Computed values

rev-vdW-DF2 gives O adsorbed on Al/Ni-terminated NiAl(110) (least strongly bound atom of the O adlayer (10.0 nm⁻², 7 per cell), lowest-energy site, other adatoms remaining on the surface) a largest atomic displacement in the host lattice caused by all the cell's oxygen atoms together of 0.55 angstrom and a host deformation energy E_def (per cell, all O atoms combined) of 2.81 eV. rev-vdW-DF2 gives an interstitial nitrogen impurity just beneath the (0001) face of ruthenium (N adlayer at 10.5 at./nm² (6 at./cell), most weakly held atom buried at its energetically preferred site 2.15–4.3 Å down, rest of the layer still on the surface) a largest atomic displacement in the host lattice caused by all the cell's nitrogen atoms together of 0.24 angstrom and a host deformation energy E_def (per cell, all N atoms combined) of 1.69 eV. rev-vdW-DF2 predicts that an interstitial carbon impurity just beneath the (111) face of palladium (1.7 C atoms/nm², lowest-energy site 2.15–4.3 Å below the surface) has a maximum host-atom displacement of 0.13 angstrom and an elastic energy of the host crystal of 0.20 eV. rev-vdW-DF2 predicts that the transition state for O diffusion into Al-terminated Al3Ta(110) (the most weakly bound atom of an adsorbed layer of 10.0 O atoms/nm² (7 per cell), with the others left on the surface, between its most stable site up to 2.15 Å deep and that 2.15 to 5 Å deep) has a largest atomic displacement in the host lattice caused by all the cell's oxygen atoms together of 1.34 angstrom and a host deformation energy E_def (per cell, all O atoms combined) of 3.44 eV. rev-vdW-DF2 gives atomic hydrogen occupying a subsurface interstice of the stepped Mo(321) facet (1.8 H atoms/nm², lowest-energy site 2.15–4.3 Å below the surface) a maximum host-atom displacement of 0.09 angstrom and an elastic energy of the host crystal of 0.19 eV. rev-vdW-DF2 predicts that atomic O on the Rh(111) surface (the most weakly bound atom of an adsorbed layer of 5.3 O atoms/nm² (3 per cell), with the others left on the surface, most stable site) has a largest atomic displacement in the host lattice caused by all the cell's oxygen atoms together of 0.05 angstrom and a host deformation energy E_def (per cell, all O atoms combined) of 0.14 eV. rev-vdW-DF2 gives subsurface interstitial H under the Si-terminated tetragonal WSi2(112) surface (the most weakly bound atom of an adsorbed layer of 9.7 H atoms/nm² (8 per cell), with the others left on the surface, most stable site 2.15 to 4.3 Å deep) a largest atomic displacement in the host lattice caused by all the cell's hydrogen atoms together of 0.36 angstrom and a host deformation energy E_def (per cell, all H atoms combined) of 0.62 eV. rev-vdW-DF2 predicts that atomic H on the Al/Ir-terminated IrAl(110) surface (2.0 H atoms/nm², most stable site) has a maximum host-atom displacement of 0.07 angstrom and an elastic energy of the host crystal of 0.06 eV. rev-vdW-DF2 gives Al/Rh-terminated RhAl(110) with Cl in a subsurface interstitial position (1.3 Cl atoms/nm², lowest-energy site 2.15–4.3 Å below the surface) a maximum host-atom displacement of 0.81 angstrom and an elastic energy of the host crystal of 4.55 eV. rev-vdW-DF2 predicts that the surface-bound O atom on the Si-terminated CoSi2(111) slab (least strongly bound atom of the O adlayer (10.1 nm⁻², 5 per cell), lowest-energy site, other adatoms remaining on the surface) (remark: the layer reconstructs the surface, and other reconstructions may be lower; metastable, as a structure with a displaced host atom lies lower) has a largest atomic displacement in the host lattice caused by all the cell's oxygen atoms together of 2.38 angstrom and a host deformation energy E_def (per cell, all O atoms combined) of 3.68 eV. rev-vdW-DF2 predicts that the atomic O adsorbate on the Al(111) slab (oxygen coverage of 2.0 nm⁻², most stable position) has a maximum host-atom displacement of 0.08 angstrom and an elastic energy of the host crystal of 0.05 eV. rev-vdW-DF2 gives an interstitial hydrogen impurity just beneath the (110) face of tungsten (1.8 H atoms/nm², lowest-energy site within 2.15 Å below the surface) a maximum host-atom displacement of 0.14 angstrom and an elastic energy of the host crystal of 0.28 eV. rev-vdW-DF2 gives an interstitial oxygen impurity just beneath the (111) face of copper (2.0 O atoms/nm², lowest-energy site 2.15–4.3 Å below the surface) a maximum host-atom displacement of 0.24 angstrom and an elastic energy of the host crystal of 0.79 eV. rev-vdW-DF2 predicts that the transition state for diffusion of C into the stepped Ir(211) surface (1.4 C/nm², most stable subsurface site at depth ≤ 2.15 Å ↔ most stable site at depth 2.15–4.3 Å) has a maximum host-atom displacement of 0.32 angstrom and an elastic energy of the host crystal of 1.89 eV. rev-vdW-DF2 gives atomic nitrogen incorporated interstitially just below the Si-terminated (10-12) facet of TaSi2 (1.0 N atoms/nm², lowest-energy site within 2.15 Å below the surface) a maximum host-atom displacement of 0.74 angstrom and an elastic energy of the host crystal of 1.06 eV. rev-vdW-DF2 gives atomic O on the Ru/Si-terminated CsCl-type RuSi(110) surface (oxygen coverage of 1.4 nm⁻², most stable position) a maximum host-atom displacement of 0.96 angstrom and an elastic energy of the host crystal of 1.12 eV. rev-vdW-DF2 predicts that subsurface interstitial H under the Si-terminated PtSi(011) surface (axes b < a < c, 1.3 H atoms/nm², most stable site up to 2.37 Å deep) (remark: a host atom moved far off its site) has a maximum host-atom displacement of 1.39 angstrom and an elastic energy of the host crystal of 0.63 eV. rev-vdW-DF2 gives the transition state for diffusion of B into the Co/Si-terminated CoSi(100) surface (1.3 B atoms/nm², between its most stable site up to 2.15 Å deep and that 2.15 to 4.3 Å deep) (remark: the saddle leads to a state with a displaced host atom) a maximum host-atom displacement of 0.68 angstrom and an elastic energy of the host crystal of 2.08 eV. rev-vdW-DF2 gives the transition state for O diffusion into Si-terminated Mo3Si(110) (O coverage 1.5 atoms/nm², between the most stable surface site and the most stable subsurface site up to 2.15 Å deep) a maximum host-atom displacement of 0.48 angstrom and an elastic energy of the host crystal of 1.89 eV. rev-vdW-DF2 gives N at a subsurface interstitial site of Al-terminated θ-CuAl2(001) (1.4 N atoms/nm², lowest-energy site within 2.15 Å below the surface) a maximum host-atom displacement of 0.23 angstrom and an elastic energy of the host crystal of 0.34 eV. rev-vdW-DF2 gives the transition state for diffusion of N into the Si-terminated ZrSi2(021) surface (axes c < a < b, 1.6 N atoms/nm², between its most stable site up to 2.58 Å deep and that 2.58 to 5.16 Å deep) a maximum host-atom displacement of 0.59 angstrom and an elastic energy of the host crystal of 1.08 eV. rev-vdW-DF2 predicts that atomic C on the Ta(110) surface (1.6 C atoms/nm², most stable site) has a maximum host-atom displacement of 0.39 angstrom and an elastic energy of the host crystal of 0.69 eV. rev-vdW-DF2 predicts that atomic oxygen incorporated interstitially just below the Al-terminated (110) facet of Al3Ti (1.4 O atoms/nm², lowest-energy site within 2.15 Å below the surface) has a maximum host-atom displacement of 0.52 angstrom and an elastic energy of the host crystal of 0.62 eV. rev-vdW-DF2 predicts that O adsorbed on Al/Sc-terminated Al3Sc(111) (least strongly bound atom of the O adlayer (10.3 nm⁻², 9 per cell), lowest-energy site, other adatoms remaining on the surface) (remark: the layer reconstructs the surface, and other reconstructions may be lower) has a largest atomic displacement in the host lattice caused by all the cell's oxygen atoms together of 1.95 angstrom and a host deformation energy E_def (per cell, all O atoms combined) of 3.25 eV.